{"formula": "TaB2", "sg": "P6/mmm", "case": "V migration by the vacancy mechanism, on Ta's site, paired with a vacancy of Ta", "xc": "PBEsol on r2SCAN geometries", "remark": "not checked against measurements", "solute–vacancy binding enthalpy at 0 K (positive when the pair is bound) [eV]": -0.03}
{"formula": "ScAl", "sg": "Pm-3m", "case": "Pt migration by the vacancy mechanism, on Al's site, paired with a vacancy of Al", "xc": "optB86b-vdW on r2SCAN geometries", "remark": "not checked against measurements", "solute–vacancy binding enthalpy at 0 K (positive when the pair is bound) [eV]": 0.34}
{"formula": "NiAl", "sg": "Pm-3m", "case": "Sn migration by the vacancy mechanism, starting from Sn on Ni's site and a vacancy of Ni, whose lowest pair has Sn moved to Al's site", "xc": "PBEsol on r2SCAN geometries", "remark": "not checked against measurements; the host rearranges differently round the pair and the lone vacancy", "solute–vacancy binding enthalpy at 0 K (positive when the pair is bound) [eV]": 0.63}
{"formula": "rhenium", "sg": "P63/mmc", "case": "vacancy-assisted Ca migration, on Re's site, paired with a vacancy of Re", "xc": "PBEsol on r2SCAN geometries", "remark": "not checked against measurements; may not be converged with the cell's size", "solute–vacancy binding enthalpy at 0 K (positive when the pair is bound) [eV]": 1.11}
{"formula": "rhodium aluminide", "sg": "Pm-3m", "case": "vacancy-assisted Mn migration, on Rh's site, paired with a vacancy of Rh", "xc": "PBEsol on r2SCAN geometries", "remark": "not checked against measurements", "solute–vacancy binding enthalpy at 0 K (positive when the pair is bound) [eV]": -0.09}
{"formula": "ruthenium monosilicide", "sg": "Pm-3m", "case": "vacancy-assisted Ti migration, on Si's site, paired with a vacancy of Si", "xc": "optB86b-vdW on r2SCAN geometries", "remark": "not checked against measurements", "solute–vacancy binding enthalpy at 0 K (positive when the pair is bound) [eV]": 0.15}
{"formula": "rhodium silicide", "sg": "Pnma", "case": "vacancy-assisted Ag migration, on Si's site, paired with a vacancy of Si, axes b < a < c", "xc": "PBEsol on r2SCAN geometries", "remark": "not checked against measurements", "solute–vacancy binding enthalpy at 0 K (positive when the pair is bound) [eV]": 0.41}
{"formula": "MoC", "sg": "P-6m2", "case": "Zr migration by the vacancy mechanism, on Mo's site, paired with a vacancy of Mo", "xc": "RPBE on r2SCAN geometries", "remark": "not checked against measurements", "solute–vacancy binding enthalpy at 0 K (positive when the pair is bound) [eV]": 0.48}
{"formula": "Ti2CN", "sg": "I41/amd", "case": "Va(Ti)-mediated Be(Ti) diffusion, an ordered alloy", "xc": "DFT-r2SCAN", "remark": "not checked against measurements", "solute–vacancy binding enthalpy at 0 K (positive when the pair is bound) [eV]": 0.07}
{"formula": "purple plague", "sg": "Fm-3m", "case": "vacancy-assisted Sc migration, on Al's site, paired with a vacancy of Al", "xc": "optB86b-vdW on r2SCAN geometries", "remark": "not checked against measurements", "solute–vacancy binding enthalpy at 0 K (positive when the pair is bound) [eV]": 0.12}